DFT results

trigonal Al2NP (P3m1), Si at the P position (Si(P)), 1 in 9
functional: PBEsol
a-axis lattice constant: 3.429 angstrom
unit cell dimension c: 5.869 angstrom
mean dopant-site bond length (CN = 4): 2.350 angstrom
per-atom volume change ΔV/V_0: 0.002 %

ScN, (001) film, about 9 Å thick, with Y for the outermost Sc
functional: HSEsol
VBM depth below vacuum: 2.85 eV

ZrTiBr3Cl3 (P31m), neutral Ti interstitial, 24-atom cell
functional: LDA
density of electronic states g(E) within roughly 0.4 eV on either side of the Fermi level: 0.582 states/eV per atom
near-E_F spin polarization: 56.11 %
total magnetic moment per cell: 5.12 μ_B
highest spin moment of any atom: 1.781 μ_B

tetragonal Pd5InAs (P4/mmm), neutral In vacancy (V(In)), 28-atom cell, from the pure elements
functional: PBE
remark: doubtful: it includes the strain energy of another functional's geometry
E_form: 2.67 eV

chalcopyrite silver gallium diselenide (I-42d), Sb at the Se position (Sb(Se)), 25% Sb
functional: HSE06
computed largest energy gap near the Fermi level: 0.313 eV
highest spin moment of any atom: 0.274 μ_B
experiment: undoped AgGaSe2 (I-42d): band gap = 1.83 eV (direct)

monoclinic SnSSe (P21/m)
functional: PBE+D3(BJ)
volume: 24.0 Å3/atom

orthorhombic AgCuS (copper silver sulfide) (Cmcm), (100) slab, 3.9 Å film
functional: PBE
surface formation energy: 0.29 J m⁻²

AgSbTe2 (R-3m), (11-20) surface, 4.4 Å film
functional: revPBE+D3(BJ)
VBM depth below vacuum: 4.34 eV